DFT results

ordered GaSe<sub>0.5</sub>S<sub>0.5</sub> [#156], 2D sheet, 2 monolayers by DFT (r2SCAN) => electron affinity χ 3.7 eV
SnSe2, sheet, under +0.5% of biaxial strain in its plane by PBE+D3(BJ) => electron affinity χ 5.2 eV